DFT results

Q: What does r2SCAN+rVV10, without spin-orbit coupling, averaged at 300 K, over all directions give for wurtzite lithium bromide (P6_3mc)?
A: The avg. mh* is 1.95 m_0.

Task: estimate the a calculation of effective masses (r2SCAN on HSE06's structure, without spin-orbit coupling) result for BaSiP2 (C2/c).
Answer: avg. mh* 2.54 m_0, hole effective mass in the lightest direction 1.89 m_0, mh* along the heaviest direction 6.56 m_0, hole DOS mass 6.90 m_0, VB1–VB2 splitting at the VBM 0.05 eV and minimum splitting between the top two valence bands near the VBM 0.00 eV

Task: estimate the r2SCAN, averaged at 300 K result for rhombohedral ScGeSe3 (R-3).
Answer: avg. mh* 2.15 m_0